First-principles data

formula, space group, case, theory, remark, result, observed
Ti5In6, "C2/m, No. 12", "Nb_{Ti} (site 2 of 3), 1 in 15", DFT-HSE06, -, density of states within about 0.4 eV of the Fermi level 0.482 states/eV per atom, -
Hf2TiPt9, P4/mmm, -, TM, -, density of states within about 0.4 eV of the Fermi level 0.404 states/eV per atom, -
SnHg3Se4, I-42m, "In substituting for Sn, 1 in 4", DFT-r2SCAN, -, lattice constant a 6.301 Å; lattice constant c 12.61 Å; mean distance from the doped site to its 4 nearest neighbours 2.676 Å; change in volume per atom -0.835 %, -
CaGd2O4, "Fd-3m, No. 227", "P_{O}, 1 in 16", DFT-HSE06, -, calculated widest gap near the Fermi level 1.715 eV; calculated gap between filled and empty levels 1.164 eV; net spin moment of the cell 57 μB; largest spin moment on one atom 6.936 μB, -
Mo4AlGeC2, "P-6m2, No. 187", "Sb_{Ge}, 1 in 4", DFT-PBEsol, -, density of states within about 0.4 eV of the Fermi level 0.602 states/eV per atom, -
Co3Cu2Al8, Cmmm, "(110) surface, 6.5 Å film", v2-sregTM, -, density of states within about 0.2 eV of the Fermi level 0.567 states/eV per atom, -
rutile-type CaCl2, -, "(101) surface, 3.5 Å film", DFT-HSE06, -, calculated smallest direct gap 5.634 eV, "bulk CaCl2 (Pnnm): band gap 10.5 eV (single crystal, XPS and quantum yield)"
Fe4Co5Ni7, P2/m, "neutral Fe-on-Ni antisite (site 4 of 4), 32-atom cell, from the pure elements", DFT-HSE06, doubtful: it includes the strain energy of another functional's geometry, formation energy 0.52 eV, -
MoW3Pt4, "Fmm2, No. 42", -, PET-OMAD-S (machine-learned potential), -, transverse speed of sound in a polycrystal 2.717 km/s; elastic Debye temperature 366.1 K, -
LaNiSiN, "P4/nmm, No. 129", "(100) surface, 5.7 Å film", SevenNet-l3i5 (machine-learned potential), -, surface energy 1.09 J/m2, -
AuCoO2, "P6_3/mmc, No. 194", "Ni_{Co}, 1 in 8", BEEF-vdW, -, calculated gap between filled and empty levels 0.000 eV, -
MgZr2Al, "P4/mmm, No. 123", "Vac_{Al}⁰, 36-atom cell, from the pure elements", r2SCAN+SOC, doubtful: it includes the strain energy of another functional's geometry, formation energy 3.29 eV, -
La2YFe9, "R-3m, No. 166", "Vac_{La}⁰, 36-atom cell", DFT-PBEsol, -, density of states within about 0.4 eV of the Fermi level 1.120 states/eV per atom; spin polarisation near the Fermi level -32.27 %; net spin moment of the cell 54.83 μB; largest spin moment on one atom 2.327 μB, -
stannite Cu2HgGeS4, I-42m, -, r2SCAN+SOC, doubtful: it includes the strain energy of another functional's geometry, formation energy -0.40 eV/atom, -
Sc2GaAl5N8, Cm, "neutral Al vacancy (site 4 of 4), 64-atom cell, from the pure elements", DFT (LDA), doubtful: it includes the strain energy of another functional's geometry, formation energy 9.70 eV, -
TaIr3, "R-3m, No. 166", "(0001) surface, 11.1 Å film", rev-vdW-DF2, -, density of states within about 0.2 eV of the Fermi level 0.699 states/eV per atom, -
La3ZnAl3Si2, P-62m, "(10-10) surface, 18.7 Å film", HISS, -, density of states within about 0.2 eV of the Fermi level 0.251 states/eV per atom, -
Sr2AgBi, Fm-3m, "(110) surface, 8.4 Å film", DFT-HSE06, doubtful: it includes the strain energy of another functional's geometry, surface energy 0.52 J/m2, -
Sc3Pd2In3, "P-62m, No. 189", "(10-10) surface, 6.4 Å film", PBEsol+DMFT, -, largest lasting moment of a d shell in the paramagnet 0.017 μB; largest instantaneous moment of a d shell 0.731 μB; mass enhancement of the quasiparticles 1.002, -
YPt3P, "I4mm, No. 107", "(100) surface, 5.9 Å film", DFT-r2SCAN, -, work function 4.22 eV, -
CsZnInP2, C2/m, "(010) surface, 6.2 Å film", DFT-PBEsol, -, surface energy 0.53 J/m2, -
Fr2PdBr6, "Fm-3m, No. 225", "Vac_{Br}⁰, 36-atom cell, from the pure elements", DFT-r2SCAN, -, formation energy 0.94 eV, -
wurtzite-stannite Cu2ZnSiS4, -, -, CAM-B3LYP, -, calculated widest gap near the Fermi level 5.510 eV; calculated gap between filled and empty levels 5.510 eV, "band gap 3.25 eV (orthorhombic, wurtzite-derived)"
MgPtIn, "I4mm, No. 107", "(100) surface, 15.6 Å film", DFT-PBEsol, -, density of states within about 0.2 eV of the Fermi level 0.274 states/eV per atom, -